r2SCAN predicts that neutral Pd<sub>Si</sub> (site 9 of 10) in monoclinic TiCoPd<sub>3</sub>Si<sub>10</sub> [Cm] (45-atom cell, chemical potentials of the pure elements) (remark: doubtful: it includes the strain energy of another functional's geometry) has a formation energy E<sub>f</sub> of -1.4 eV.
vdW-DF-C09 predicts that LaYO3 [C2/m] has a computed min. direct gap of 3.935 eV.